r²SCAN run on wurtzite zinc monosulfide [P6_3mc] finished: calculated band gap = 2.81 eV [expt.: band gap 3.91 eV (2H, 2 K, gap at Gamma)]